formula  space group  method  remark  result
Cs2FeF5  P4/mmm  r²SCAN+rVV10  -  cell volume per atom 21.2 A^3/atom
V3Mo2  I4/mmm  HSE12+SOC  -  cell volume per atom 13.8 A^3/atom
Au4Ag2ZnCd  I4/mmm  AM05  doubtful: it includes the strain energy of another functional's geometry  mixing energy relative to Au2AgZn and Au2AgCd in the P4/mmm structure 22.18 meV per atom
SrGe2Se3  P-3m1  GGA-PBEsol  -  elastic modulus C13 42.82 GPa; elastic modulus C33 95.92 GPa; elastic modulus C44 54.29 GPa; polycrystalline Poisson's ratio ν (Hill average) 0.235; longitudinal wave velocity of the polycrystalline aggregate 4.480 km s⁻¹; transverse elastic wave velocity in the polycrystal 2.637 km s⁻¹